{"formula": "BaAl2O4", "sg": "P6322, no. 182", "xc": "r²SCAN+D3(BJ)-ATM", "ε_s": 12.2}
{"formula": "CuGa3As2Te2", "sg": "P-4m2, no. 115", "xc": "HISS", "remark": "doubtful", "electron band mass [m0]": 0.09}
{"formula": "Hf2TiN2", "sg": "R-3m, no. 166", "xc": "HSE06 hybrid DFT", "V/N [Å³ per atom]": 12.9}
{"formula": "LiGaSTe", "sg": "I212121, no. 24", "xc": "r2SCAN meta-GGA", "enthalpy of formation [eV per atom]": -0.94}
{"formula": "TlOCl", "sg": "Pmmn", "xc": "DD-RSH-CAM+SOC", "calculated energy band gap [eV]": 2.77}
{"formula": "BeZnCd2S2Se2", "sg": "Pm, no. 6", "xc": "PET-OMAD-S (machine-learned potential)", "enthalpy of formation [eV per atom]": -0.70}
{"formula": "PbCd3Se2Te2", "sg": "Amm2", "xc": "r2SCAN meta-GGA", "V/N [Å³ per atom]": 32.7}
{"formula": "Mg5AsP7", "sg": "Cm, no. 8", "xc": "r2SCAN meta-GGA", "remark": "doubtful", "ε_s": 21.5}
{"formula": "Cd2ZrO4", "sg": "Imma, no. 74", "xc": "DFT (PBEsol)", "remark": "without LO-TO splitting", "highest phonon wavenumber at q = 0 (without LO–TO splitting) [1/cm]": 621}
{"formula": "AgCuAl2Se4", "sg": "I-4, no. 82", "xc": "rev-vdW-DF2", "V/N [Å³ per atom]": 23.6}
{"formula": "HfW2C2", "sg": "R-3m, no. 166", "xc": "DFT (PBEsol)", "enthalpy of formation [eV per atom]": -0.44}
{"formula": "HfRhPtGa", "sg": "I-4m2", "xc": "HSE06 hybrid DFT", "electronic DOS in a window of about ±0.2 eV centered on the Fermi energy [states/eV per atom]": 0.098}
{"formula": "Cu2CdSiSTe3", "sg": "Cm, no. 8", "xc": "HSE06 hybrid DFT", "calculated energy band gap [eV]": 1.36}
{"formula": "BaCa2S3", "sg": "Immm, no. 71", "xc": "PET-OMat-S (machine-learned potential)", "bulk modulus B_0 [GPa]": 49}
{"formula": "Be2CdZn2Te5", "sg": "I-4m2, no. 119", "xc": "r²SCAN+D4", "orientationally averaged effective hole mass (harmonic average) [m0]": 0.297}
{"formula": "Ta2Cr3Mn", "sg": "R-3m, no. 166", "case": "on the lattice of Ta2V3Mn", "xc": "HSEsol", "calculated energy band gap [eV]": 0.00}